Relaxed structures from a DFT study of these cases:
- an N vacancy with added O near the interface of Si3N4 on Si(001)
- an N vacancy near the interface of Si3N4 on Si(001)

They can include metastable forms and reference structures, such as a clean host or a free molecule. Learned potentials proposed many of the starting structures, and made any amorphous part.

A periodic cell (H18N71OSi163, net moment 1 μB), relaxed in r2SCAN:
253
Lattice="11.5491 0 0 0 11.5491 0 0.5542 0.4135 28.1478" pbc="T T T"
N 11.377 5.023 0.038
Si 6.576 8.941 0.068
N 6.562 10.631 0.107
H 0.092 5.981 0.236
N 4.024 3.936 0.424
N 4.165 0.227 0.552
Si 9.712 0.454 0.796
Si 9.919 4.542 0.961
Si 9.724 8.45 0.984
Si 2.464 3.476 1.124
Si 5.622 3.794 1.194
Si 2.557 11.527 1.233
Si 2.817 7.732 1.319
Si 5.651 11.415 1.404
Si 5.211 7.822 1.545
Si 9.97 2.364 2.214
Si 2.126 5.671 2.336
Si 9.773 6.37 2.368
Si 5.886 5.794 2.502
Si 9.633 10.2 2.479
Si 5.99 1.921 2.567
Si 2.17 9.642 2.57
Si 2.269 1.817 2.687
Si 5.722 9.675 2.92
Si 8.035 2.161 3.715
Si 0.187 6.047 3.699
Si 0.207 2.142 3.783
Si 7.876 6.038 3.767
Si 0.106 9.879 3.764
Si 3.968 5.766 3.883
Si 7.829 9.843 3.949
Si 4.144 1.93 4.045
Si 3.847 9.726 4.215
Si 0.194 4.1 5.111
Si 7.939 4.07 5.12
Si 0.177 7.919 5.142
Si 0.174 0.218 5.193
Si 7.898 0.268 5.219
Si 7.861 7.878 5.238
Si 4.054 3.922 5.302
Si 3.958 7.693 5.321
Si 4.01 0.118 5.483
Si 9.842 4.048 6.519
Si 9.815 0.174 6.595
Si 2.074 4.02 6.569
Si 6.028 4.024 6.564
Si 2.03 7.834 6.619
Si 5.942 7.83 6.604
Si 9.818 7.849 6.552
Si 2.023 0.19 6.687
Si 6.017 0.181 6.678
Si 9.829 2.139 7.919
Si 9.828 5.938 7.936
Si 9.818 9.764 7.942
Si 2.057 2.139 7.989
Si 5.988 2.136 7.981
Si 2.071 5.92 7.968
Si 5.981 5.921 7.965
Si 2.081 9.758 7.977
Si 5.983 9.754 7.973
Si 4.024 2.138 9.304
Si 7.925 2.135 9.316
Si 4.025 5.942 9.299
Si 7.906 5.931 9.316
Si 11.726 5.921 9.341
Si 7.902 9.733 9.335
Si 11.725 9.74 9.349
Si 4.033 9.763 9.312
Si 11.706 2.135 9.356
Si 4.04 0.17 10.61
Si 7.926 0.171 10.611
Si 11.742 0.162 10.641
Si 7.9 4.043 10.722
Si 11.739 4.048 10.749
Si 4.022 4.051 10.694
Si 4.029 7.836 10.71
Si 7.884 7.809 10.732
Si 11.74 7.815 10.742
Si 5.985 0.189 11.923
Si 2.129 0.187 11.978
Si 9.831 11.673 11.991
Si 2.133 4.067 12.106
Si 5.939 4.054 12.057
Si 9.82 4.053 12.097
Si 2.125 7.82 12.121
Si 5.939 7.804 12.105
Si 9.807 7.786 12.095
Si 5.944 2.083 13.315
Si 9.873 2.058 13.312
Si 6.007 9.839 13.286
Si 2.192 2.091 13.369
Si 9.817 9.749 13.365
Si 2.092 9.834 13.35
Si 2.156 5.926 13.598
Si 5.89 5.89 13.564
Si 9.799 5.919 13.567
Si 7.91 2.013 14.557
Si 4.078 9.954 14.585
Si 11.805 2.042 14.663
Si 7.888 9.732 14.697
Si 11.722 9.784 14.738
Si 4.09 2.095 14.783
Si 7.823 5.845 14.922
Si 11.749 5.944 14.949
Si 4.039 5.879 15.123
Si 4.143 8.161 16.001
Si 7.891 11.713 15.951
Si 7.895 3.752 16.088
Si 11.637 3.872 16.111
Si 4.031 11.745 16.142
Si 11.67 11.72 16.073
Si 7.773 7.859 16.164
Si 11.837 7.956 16.244
Si 4.149 3.672 16.547
H 9.624 9.78 17.195
Si 9.704 0.7 17.341
Si 9.788 3.206 17.331
Si 9.743 8.283 17.318
O 1.116 3.805 17.415
Si 2.351 8.586 17.405
Si 2.028 11.63 17.44
Si 6.051 11.681 17.386
Si 5.922 8.523 17.502
Si 6.242 3.204 17.632
Si 2.377 2.995 18.113
N 6.095 10.131 18.216
N 2.104 10.11 18.326
N 6.301 1.533 18.457
N 1.779 1.401 18.595
N 2.813 7.395 18.582
N 9.885 4.127 18.907
N 6.735 4.33 18.941
H 6.423 6.721 18.902
N 5.696 7.432 18.854
H 6.873 10.095 18.889
H 11.616 7.473 18.999
N 4.164 5.102 19.403
Si 4.196 6.809 19.394
Si 9.934 11.138 19.448
Si 1.406 7.146 19.54
N 11.107 9.852 19.525
N 1.288 5.456 19.64
Si 9.812 8.666 19.625
Si 8.296 4.08 19.668
Si 11.39 4.505 19.844
Si 1.211 10.007 19.836
Si 2.655 4.387 19.953
Si 0.795 1.334 20.056
Si 6.443 1.671 20.188
Si 5.494 4.34 20.196
N 8.738 10.055 20.151
N 10.69 0.879 20.257
H 10.07 1.681 20.315
N 0.564 3.019 20.514
N 7.871 2.581 20.591
N 1.65 8.552 20.619
N 5.184 2.737 20.73
H 4.037 10.434 20.742
H 6.244 8.746 20.858
N 1.53 11.424 20.877
N 9.291 7.731 21.017
N 8.384 5.024 21.116
N 3.912 7.117 21.126
N 5.894 0.482 21.445
N 10.937 5.095 21.43
Si 3.021 8.458 21.622
Si 8.379 9.184 21.621
N 3.009 4.373 21.698
N 5.718 5.183 21.68
H 6.445 5.884 21.733
Si 9.563 6.135 21.749
N 6.631 9.15 21.715
N 3.901 10.163 21.728
Si 8.333 3.543 21.979
Si 11.262 3.459 21.994
Si 4.899 1.778 22.134
Si 4.144 5.692 22.151
N 3.183 1.531 22.282
N 9.816 2.719 22.347
Si 5.749 10.506 22.275
Si 2.582 11.454 22.252
H 11.566 8.727 22.392
Si 2.501 3.088 22.757
H 11.044 11.551 22.802
N 0.831 2.953 23.144
N 11.335 7.996 23.052
N 2.485 8.226 23.146
N 8.969 9.513 23.248
N 9.288 6.421 23.462
N 8.025 3.771 23.686
N 8.232 0.91 23.829
N 5.439 1.995 23.788
N 10.912 11.492 23.812
Si 9.134 2.377 23.878
N 4.169 5.952 23.865
Si 1.173 7.481 23.866
Si 9.848 8.071 23.853
N 2.154 10.861 23.859
N 1.4 5.823 23.971
N 6.051 10.786 23.969
Si 9.245 11.055 24.179
N 3.085 3.512 24.29
H 0.573 5.321 24.268
H 4.419 7.888 24.326
Si 6.599 0.86 24.425
Si 8.384 5.295 24.48
Si 2.694 9.275 24.462
Si 2.806 5.185 24.703
N 4.337 8.813 24.739
Si 12.001 2.737 24.795
N 7.024 6.267 24.85
Si 0.805 11.544 24.795
N 10.3 2.491 25.046
Si 4.457 2.782 25.029
Si 5.463 5.637 24.959
N 1.423 8.406 25.347
Si 5.607 9.749 25.311
N 1.296 1.492 25.527
N 10.119 8.386 25.567
N 5.218 4.134 25.733
N 11.961 4.108 25.814
N 8.817 10.819 25.849
N 9.107 4.847 26.001
N 6.587 0.993 26.16
Si 10.331 3.716 26.217
N 11.915 10.695 26.154
N 3.924 1.733 26.287
N 6.995 8.821 26.257
Si 11.675 9.018 26.283
N 2.803 5.323 26.434
Si 6.758 7.052 26.41
Si 8.828 9.207 26.36
N 5.173 6.513 26.517
N 4.756 10.591 26.496
Si 2.307 1.72 26.936
Si 5.041 0.644 26.986
Si 4.432 5.054 27.029
H 4.114 10.024 27.036
Si 8.013 11.929 27.024
Si 1.402 4.574 27.111
H 10.349 3.251 27.601
N 7.786 6.562 27.647
Si 8.573 5.057 27.669
Si 12.007 11.072 27.837
N 9.049 1.329 27.874
N 2.043 3.189 27.905
H 3 8.334 28.032
N 11.611 9.237 28.037
N 2.047 11.885 27.985
H 7.734 2.964 28.106
N 7.388 3.929 28.144
H 8.362 7.292 28.056
N 8.848 8.981 28.064

A periodic cell (H18N71OSi163, net moment 1 μB), relaxed in r2SCAN:
253
Lattice="11.5491 0 0 0 11.5491 0 0.5542 0.4135 28.1478" pbc="T T T"
N 11.373 5.021 0.022
Si 6.569 8.944 0.068
N 6.559 10.633 0.103
H 0.087 5.982 0.211
N 4.018 3.935 0.409
N 4.164 0.237 0.544
Si 9.709 0.457 0.788
Si 9.919 4.546 0.957
Si 9.717 8.449 0.985
Si 2.46 3.479 1.113
Si 5.615 3.798 1.187
Si 2.558 11.534 1.229
Si 2.821 7.741 1.319
Si 5.651 11.425 1.397
Si 5.211 7.829 1.549
Si 9.974 2.37 2.208
Si 2.131 5.678 2.329
Si 9.779 6.375 2.365
Si 5.89 5.799 2.497
Si 9.636 10.208 2.473
Si 5.993 1.93 2.563
Si 2.182 9.654 2.57
Si 2.276 1.828 2.682
Si 5.73 9.688 2.916
Si 8.041 2.176 3.713
Si 0.198 6.062 3.693
Si 0.215 2.161 3.777
Si 7.882 6.049 3.763
Si 0.116 9.899 3.755
Si 3.976 5.779 3.88
Si 7.837 9.859 3.947
Si 4.152 1.946 4.043
Si 3.86 9.743 4.215
Si 0.211 4.119 5.108
Si 7.953 4.087 5.119
Si 0.2 7.939 5.128
Si 0.192 0.238 5.185
Si 7.914 0.284 5.218
Si 7.876 7.894 5.234
Si 4.071 3.939 5.302
Si 3.977 7.709 5.318
Si 4.029 0.135 5.483
Si 9.861 4.075 6.516
Si 9.846 7.874 6.534
Si 9.839 0.198 6.586
Si 2.092 4.043 6.57
Si 6.047 4.046 6.567
Si 5.961 7.85 6.604
Si 2.05 7.856 6.613
Si 2.041 0.212 6.684
Si 6.037 0.202 6.68
Si 9.858 2.164 7.91
Si 9.861 5.975 7.928
Si 9.857 9.786 7.926
Si 2.081 2.161 7.987
Si 6.017 2.159 7.984
Si 2.096 5.947 7.967
Si 6.007 5.945 7.971
Si 2.11 9.78 7.973
Si 6.015 9.773 7.976
Si 4.051 2.163 9.301
Si 7.962 2.165 9.313
Si 0.205 5.953 9.344
Si 4.048 5.975 9.305
Si 7.945 5.982 9.308
Si 0.209 9.762 9.347
Si 4.061 9.789 9.311
Si 7.953 9.755 9.321
Si 11.731 2.164 9.353
Si 0.225 0.188 10.632
Si 4.072 0.197 10.611
Si 7.979 0.189 10.595
Si 0.227 4.077 10.747
Si 4.054 4.078 10.69
Si 7.971 4.094 10.696
Si 4.059 7.871 10.721
Si 7.935 7.855 10.744
Si 0.225 7.845 10.751
Si 6.038 0.214 11.895
Si 2.155 0.22 11.976
Si 6.01 4.133 11.998
Si 9.874 11.688 11.993
Si 2.164 4.087 12.111
Si 9.871 4.076 12.11
Si 9.857 7.784 12.125
Si 2.154 7.863 12.141
Si 5.982 7.894 12.103
Si 6.09 2.148 13.206
Si 9.951 2.072 13.312
Si 5.982 9.924 13.336
Si 2.236 2.113 13.385
Si 9.822 9.761 13.366
Si 2.084 9.883 13.37
Si 5.999 5.965 13.512
Si 9.908 5.913 13.624
Si 2.203 5.953 13.599
Si 7.987 2.038 14.546
Si 4.264 2.246 14.62
Si 0.296 2.018 14.713
Si 7.893 9.761 14.704
Si 4.024 10.132 14.653
Si 11.709 9.769 14.759
Si 7.898 5.863 14.924
Si 4.145 6.038 15.021
Si 0.323 5.853 15.056
Si 4.114 8.29 16.015
Si 7.878 11.746 15.951
Si 4.092 0.498 16.137
Si 8.102 3.767 16.089
Si 11.511 11.693 16.101
Si 7.762 7.88 16.161
Si 0.486 3.734 16.301
Si 4.388 3.932 16.284
Si 11.839 7.936 16.258
N 2.805 1.159 17.18
H 9.632 9.765 17.233
Si 2.572 2.895 17.342
Si 9.732 8.264 17.317
Si 9.63 0.709 17.413
Si 9.997 3.195 17.375
Si 2.302 8.654 17.43
Si 6.05 11.738 17.372
Si 5.903 8.575 17.502
Si 6.366 3.256 17.592
Si 1.498 11.766 17.829
N 6.08 10.184 18.206
N 6.324 1.588 18.438
N 2.011 10.16 18.385
N 2.776 7.398 18.56
N 5.657 7.461 18.838
N 9.871 4.146 18.914
N 6.753 4.357 18.945
H 6.407 6.777 18.914
H 6.849 10.144 18.889
O 2.58 3.024 19.001
H 11.567 7.387 18.998
N 4.146 5.09 19.355
Si 4.166 6.809 19.367
N 1.272 5.347 19.513
Si 1.371 7.08 19.503
Si 9.826 11.081 19.524
Si 9.751 8.608 19.628
N 11.031 9.807 19.585
Si 8.298 4.08 19.69
Si 2.67 4.372 19.904
Si 11.364 4.435 19.851
Si 1.135 9.959 19.899
Si 0.543 1.167 20.06
N 8.627 9.958 20.122
Si 6.433 1.678 20.177
Si 5.483 4.331 20.17
N 10.479 0.711 20.545
N 0.418 2.895 20.478
N 7.856 2.583 20.604
N 1.597 8.475 20.619
H 9.861 1.493 20.743
N 5.183 2.735 20.732
H 3.998 10.427 20.732
H 6.2 8.718 20.872
N 1.46 11.376 20.942
N 9.264 7.685 21.034
N 8.386 5.011 21.144
N 3.874 7.09 21.102
N 5.88 0.463 21.424
N 10.961 5.065 21.429
N 2.976 4.337 21.643
N 5.696 5.181 21.648
Si 2.985 8.43 21.611
Si 8.33 9.127 21.632
H 6.409 5.896 21.704
N 6.582 9.105 21.74
N 3.867 10.144 21.715
Si 9.577 6.104 21.768
Si 11.228 3.404 21.985
Si 8.294 3.538 22.006
Si 4.888 1.759 22.119
Si 4.117 5.669 22.125
N 3.176 1.502 22.271
Si 5.721 10.489 22.266
Si 2.558 11.433 22.27
N 9.773 2.721 22.382
H 11.542 8.713 22.39
Si 2.481 3.053 22.727
H 11.018 11.542 22.801
N 0.812 2.919 23.128
N 11.319 7.982 23.051
N 2.472 8.22 23.145
N 8.944 9.486 23.247
N 9.299 6.391 23.479
N 7.983 3.758 23.713
N 8.215 0.893 23.828
N 5.428 1.978 23.773
N 4.155 5.932 23.837
N 10.899 11.47 23.814
Si 9.099 2.368 23.906
N 1.395 5.809 23.939
Si 1.16 7.469 23.861
Si 9.836 8.052 23.859
N 2.151 10.849 23.883
N 6.029 10.774 23.96
H 0.561 5.296 24.188
Si 9.232 11.036 24.174
N 3.076 3.496 24.253
H 4.412 7.883 24.318
Si 6.581 0.844 24.417
Si 8.371 5.284 24.491
Si 2.682 9.261 24.469
Si 2.793 5.164 24.68
N 4.323 8.797 24.748
Si 11.982 2.721 24.786
N 7.014 6.265 24.841
Si 0.791 11.529 24.798
Si 5.451 5.63 24.939
Si 4.444 2.77 25.007
N 10.282 2.478 25.056
N 1.409 8.385 25.347
Si 5.593 9.741 25.31
N 1.28 1.482 25.525
N 10.108 8.377 25.57
N 5.203 4.125 25.71
N 11.952 4.1 25.796
N 8.806 10.809 25.847
N 9.1 4.841 26.009
N 6.577 0.986 26.151
Si 10.327 3.712 26.219
N 11.908 10.682 26.158
N 3.912 1.728 26.273
N 6.983 8.815 26.256
Si 11.665 9.005 26.286
N 2.793 5.307 26.409
Si 6.742 7.047 26.403
Si 8.817 9.199 26.361
N 5.157 6.504 26.498
N 4.747 10.587 26.495
Si 2.297 1.715 26.929
Si 5.032 0.643 26.977
Si 4.422 5.043 27.009
H 4.103 10.023 27.035
Si 8.007 11.926 27.016
Si 1.393 4.566 27.095
H 10.36 3.259 27.608
N 7.769 6.559 27.641
Si 8.565 5.059 27.672
Si 12.003 11.064 27.838
N 9.045 1.329 27.863
N 2.035 3.186 27.896
H 3.005 8.346 28.032
N 11.606 9.227 28.041
N 2.043 11.883 27.983
H 7.728 2.963 28.105
N 7.381 3.928 28.141
H 8.338 7.292 28.054
N 8.84 8.976 28.066

A periodic cell (H18N71OSi163, net moment 1 μB), relaxed in r2SCAN:
253
Lattice="11.5491 0 0 0 11.5491 0 0.5542 0.4135 28.1478" pbc="T T T"
N 6.832 3.53 -0.001
N 11.376 5.03 0.042
Si 6.579 8.958 0.072
N 6.56 10.648 0.111
H 0.081 5.993 0.231
N 4.021 3.936 0.439
N 4.161 0.244 0.556
Si 9.71 0.467 0.795
Si 9.923 4.543 0.969
Si 9.73 8.466 0.979
Si 2.458 3.478 1.129
Si 5.624 3.8 1.201
Si 2.55 11.536 1.228
Si 2.818 7.733 1.316
Si 5.646 11.425 1.407
Si 5.212 7.828 1.543
Si 9.972 2.367 2.219
Si 2.125 5.672 2.334
Si 9.774 6.377 2.365
Si 5.887 5.8 2.502
Si 9.636 10.208 2.479
Si 5.992 1.924 2.571
Si 2.169 9.645 2.562
Si 2.264 1.817 2.689
Si 5.721 9.679 2.919
Si 8.037 2.156 3.719
Si 0.187 6.043 3.696
Si 0.205 2.137 3.787
Si 7.878 6.036 3.764
Si 0.107 9.877 3.761
Si 3.967 5.762 3.881
Si 7.83 9.839 3.946
Si 4.143 1.925 4.043
Si 3.844 9.723 4.211
Si 0.194 4.095 5.11
Si 7.939 4.066 5.118
Si 0.179 7.913 5.137
Si 0.177 0.21 5.194
Si 7.901 0.259 5.221
Si 7.861 7.873 5.236
Si 4.054 3.916 5.298
Si 3.956 7.688 5.316
Si 4.011 0.111 5.482
Si 9.842 4.036 6.517
Si 9.822 7.835 6.545
Si 9.82 0.159 6.595
Si 2.074 4.008 6.567
Si 6.029 4.011 6.56
Si 2.03 7.822 6.615
Si 5.94 7.818 6.598
Si 2.025 0.178 6.687
Si 6.019 0.167 6.678
Si 9.832 2.124 7.914
Si 9.83 5.925 7.932
Si 9.824 9.744 7.937
Si 2.059 2.126 7.986
Si 5.992 2.123 7.979
Si 2.072 5.907 7.963
Si 5.983 5.908 7.959
Si 2.083 9.742 7.973
Si 5.986 9.736 7.97
Si 4.027 2.119 9.3
Si 7.931 2.114 9.314
Si 4.027 5.922 9.293
Si 7.907 5.913 9.311
Si 11.728 5.901 9.338
Si 4.034 9.74 9.308
Si 7.908 9.704 9.327
Si 11.729 9.714 9.347
Si 11.708 2.117 9.351
Si 4.038 11.697 10.602
Si 7.928 11.69 10.598
Si 11.74 11.687 10.63
Si 4.025 4.031 10.688
Si 7.91 4.025 10.716
Si 11.741 4.027 10.745
Si 4.037 7.811 10.706
Si 7.897 7.785 10.734
Si 11.746 7.788 10.745
Si 5.987 11.703 11.907
Si 5.948 4.032 12.041
Si 9.83 11.639 11.978
Si 2.123 11.707 11.968
Si 2.135 4.037 12.101
Si 9.826 4.029 12.096
Si 9.818 7.74 12.105
Si 2.136 7.787 12.12
Si 5.951 7.78 12.096
Si 5.945 2.05 13.284
Si 9.856 2.024 13.291
Si 2.099 9.802 13.341
Si 6.004 9.813 13.283
Si 2.168 2.058 13.361
Si 9.815 9.714 13.35
Si 5.923 5.863 13.55
Si 2.171 5.891 13.604
Si 9.838 5.875 13.596
Si 7.898 1.987 14.539
Si 11.771 1.986 14.649
Si 4.075 9.928 14.589
Si 4.092 2.071 14.737
Si 7.89 9.715 14.687
Si 11.724 9.725 14.714
Si 7.847 5.811 14.925
Si 11.795 5.859 15.002
Si 4.073 5.866 15.103
Si 7.887 11.697 15.945
Si 4.133 8.142 16.022
Si 11.66 11.65 16.04
Si 7.942 3.712 16.086
Si 7.788 7.842 16.145
Si 4.028 11.738 16.127
Si 11.816 3.748 16.188
Si 11.847 7.92 16.245
Si 4.132 3.695 16.447
H 9.663 9.766 17.181
Si 9.716 0.649 17.326
Si 9.853 3.143 17.332
Si 9.742 8.271 17.326
Si 2.337 8.538 17.44
Si 2.011 11.616 17.408
Si 6.045 11.692 17.38
Si 5.948 8.537 17.477
Si 2.062 3.055 17.609
Si 6.227 3.213 17.636
H 11.47 6.324 18.101
N 6.095 10.141 18.201
N 2.105 10.1 18.319
N 1.701 1.491 18.456
N 6.271 1.543 18.463
N 2.825 7.331 18.592
N 5.766 7.47 18.849
O 2.033 4.088 18.862
N 9.74 4.06 18.879
H 6.471 6.736 18.876
H 6.863 10.105 18.885
N 6.69 4.324 18.958
N 11.663 6.177 19.087
Si 4.277 6.868 19.412
Si 9.953 11.12 19.447
N 4.232 5.17 19.473
N 11.107 9.806 19.539
Si 9.779 8.654 19.629
Si 8.224 4.057 19.685
Si 1.582 6.889 19.746
Si 11.161 4.63 19.768
Si 1.214 9.98 19.821
Si 0.771 1.429 19.964
Si 2.658 4.87 20.129
N 10.695 0.886 20.236
Si 6.4 1.679 20.202
N 8.736 10.068 20.152
H 10.048 1.667 20.302
Si 5.489 4.342 20.254
N 0.436 3.118 20.437
N 7.818 2.586 20.633
N 1.648 8.499 20.596
N 5.145 2.746 20.747
H 4.032 10.463 20.734
N 1.549 11.465 20.794
H 6.23 8.754 20.879
N 9.254 7.747 21.029
N 8.394 5.025 21.117
N 4.042 7.208 21.169
N 10.961 5.162 21.421
N 5.864 0.495 21.457
Si 3.031 8.488 21.619
Si 8.364 9.208 21.627
N 5.763 5.173 21.749
N 6.62 9.179 21.724
N 3.877 10.195 21.717
N 3.046 4.46 21.769
H 6.519 5.844 21.776
Si 9.553 6.164 21.754
Si 11.25 3.501 21.952
Si 8.318 3.557 21.998
Si 4.877 1.794 22.152
Si 4.225 5.771 22.214
Si 2.551 11.496 22.212
N 3.159 1.572 22.289
N 9.81 2.752 22.348
Si 5.73 10.524 22.286
H 11.551 8.733 22.373
Si 2.505 3.137 22.766
H 11.024 11.585 22.792
N 11.325 8.016 23.049
N 0.829 3.006 23.111
N 2.48 8.247 23.136
N 8.96 9.536 23.252
N 9.279 6.44 23.469
N 8.022 3.79 23.706
N 8.227 0.937 23.833
N 5.428 2.016 23.797
N 2.131 10.887 23.826
N 10.899 11.52 23.802
Si 9.14 2.401 23.881
N 4.189 6.005 23.917
Si 1.168 7.51 23.861
Si 9.839 8.093 23.853
N 1.405 5.857 23.986
N 6.044 10.81 23.977
Si 9.236 11.078 24.179
N 3.083 3.548 24.306
H 0.583 5.35 24.288
H 4.401 7.906 24.35
Si 6.594 0.884 24.431
Si 2.685 9.31 24.443
Si 8.39 5.311 24.497
Si 2.812 5.223 24.722
N 4.325 8.843 24.737
Si 12.01 2.77 24.769
Si 0.795 11.571 24.779
N 7.036 6.285 24.882
N 10.313 2.513 25.04
Si 4.452 2.806 25.04
Si 5.479 5.656 25.001
N 1.419 8.441 25.335
Si 5.601 9.769 25.318
N 1.3 1.518 25.504
N 10.117 8.409 25.565
N 11.972 4.131 25.805
N 5.217 4.15 25.754
N 8.811 10.84 25.849
N 9.12 4.86 26.015
N 11.906 10.726 26.143
N 6.583 1.015 26.166
Si 10.347 3.73 26.218
N 3.92 1.749 26.29
N 6.995 8.839 26.267
Si 11.671 9.047 26.273
Si 6.771 7.071 26.44
Si 8.827 9.229 26.362
N 2.806 5.351 26.453
N 4.755 10.61 26.506
N 5.188 6.526 26.558
Si 2.3 1.736 26.927
Si 8.009 0.399 27.027
Si 5.038 0.663 26.991
H 4.103 10.046 27.036
Si 1.404 4.589 27.114
Si 4.431 5.069 27.053
H 10.379 3.257 27.601
Si 8.581 5.066 27.681
N 7.808 6.579 27.668
Si 12.002 11.092 27.829
N 9.047 1.348 27.875
N 2.04 3.2 27.903
H 2.999 8.33 28.028
N 11.611 9.26 28.027
N 2.042 11.901 27.976
H 7.729 2.977 28.101
H 8.388 7.306 28.074
N 8.852 9.005 28.066
